First-principles data

Sr2HfZrO6 (space group P4/mbm), +1.2% biaxial strain in the (001) plane / PBE / electron effective mass m* 0.66 mₑ
monoclinic SnSi$_5$C$_6$ (space group Cm), +0.75% uniaxial strain along [001] / GFN1-xTB (tight binding) / electron effective mass m* 0.71 mₑ
hexagonal Lu$_2$GaScO$_6$ (space group P-6m2) / LDA / electron effective mass m* 0.83 mₑ
tetragonal MgGeO$_2$ (space group P4mm), at 1.5 GPa / rev-vdW-DF2 / electron effective mass m* 0.59 mₑ
trigonal In$_2$BN$_3$ (space group P3m1) / PBEsol (remark: doubtful: the gap is so narrow that the bands may be inverted) / electron effective mass m* 0.06 mₑ
Sc2GeSnO6 (space group R3) / PBE / electron effective mass m* 0.84 mₑ
trigonal Cd$_2$HgS$_2$Se (space group P3m1) / GLLB-SC / electron effective mass m* 0.07 mₑ
hexagonal RbVBr$_3$ (space group P6$_3$/mmc) / PBE (remark: doubtful) / electron effective mass m* 1.13 mₑ